* A15 Ta₃Au, +1% uniaxial strain along [001], other dimensions held: DFT-r2SCAN mean density of states in a window of roughly ±0.2 eV centred on EF 1.384 states/eV per atom, strain energy 2.109 meV per atom, uniaxial normal stress (compression negative) 3.940 GPa
* monoclinic Br4 O1 Tl1 W1 (No. 12): r2SCAN+rVV10 mean density of states in a window of roughly ±0.2 eV centred on EF 0.860 states/eV per atom
* tetragonal Ge1 Nb1 P1 (No. 129): WC mean density of states in a window of roughly ±0.2 eV centred on EF 0.288 states/eV per atom
* tetragonal Co1 Fe1 S2 (No. 115), on the lattice of MnCoS2: DFT-HSE06 mean density of states in a window of roughly ±0.2 eV centred on EF 0.261 states/eV per atom, average Fermi velocity 5.936 10⁵ m/s
* rhombohedral Ag1 Mg1 Sr1 Zn1 (No. 160): AM05 mean density of states in a window of roughly ±0.2 eV centred on EF 0.551 states/eV per atom, average Fermi velocity 6.402 10⁵ m/s
* hexagonal Hf1 Ni1 P1 (No. 194): DFT-PBEsol mean density of states in a window of roughly ±0.2 eV centred on EF 0.530 states/eV per atom, ħω_p (directional average) 4.318 eV, intraband plasma energy for polarisation parallel to the basal plane 4.056 eV, ħω_p,c 4.799 eV, ρ0λ averaged over transport directions 11.76 10⁻¹⁶ Ω m², ab-plane ρ × λ 12.72 10⁻¹⁶ Ω m²
* hexagonal P3 Ta2 (No. 187), on the lattice of Mo2P3: HISS+SOC mean density of states in a window of roughly ±0.2 eV centred on EF 0.419 states/eV per atom
* hexagonal Al2 Ni1 Pt1 Ti2 (No. 187): DFT (LDA) mean density of states in a window of roughly ±0.2 eV centred on EF 0.802 states/eV per atom
* cubic In1 Pd1 Pt1 Sc1 (No. 216), -1.2% biaxial strain in the (111) plane: WC mean density of states in a window of roughly ±0.2 eV centred on EF 0.475 states/eV per atom, average Fermi velocity 6.615 10⁵ m/s
* orthorhombic Nb2 P4 Ta1 W1 (No. 42): DFT-HSE06 mean density of states in a window of roughly ±0.2 eV centred on EF 0.254 states/eV per atom
* Au2Ag3 (C2/m): HSE12s mean density of states in a window of roughly ±0.2 eV centred on EF 0.226 states/eV per atom
* tetragonal Al5 Si3 Sr2 (No. 115): DFT-HSE06 (remark: doubtful) mean density of states in a window of roughly ±0.2 eV centred on EF 0.331 states/eV per atom
* D03 Mn₃Si, -3.6% uniaxial strain along [001]: DFT-PBEsol (remark: doubtful) mean density of states in a window of roughly ±0.2 eV centred on EF 1.059 states/eV per atom, average Fermi velocity 1.734 10⁵ m/s, spin polarization around the Fermi energy 66.42 %, highest spin moment of any atom 2.132 μB, strain energy 9.090 meV per atom, uniaxial normal stress (compression negative) -6.992 GPa; vs measured: unstrained Mn3Si (D0_3, Fm-3m): ordered moment 1.72 μB (for Mn, 4.2 K, C site)
* tetragonal Ca1 Sb1 Sn2 (No. 123): PBEsol+D3(BJ) mean density of states in a window of roughly ±0.2 eV centred on EF 0.523 states/eV per atom
* hexagonal La1 Pt3 Zn2 (No. 191): WC mean density of states in a window of roughly ±0.2 eV centred on EF 0.370 states/eV per atom
* Ca2AuAg (P4/mmm): WC mean density of states in a window of roughly ±0.2 eV centred on EF 0.711 states/eV per atom, average Fermi velocity 6.086 10⁵ m/s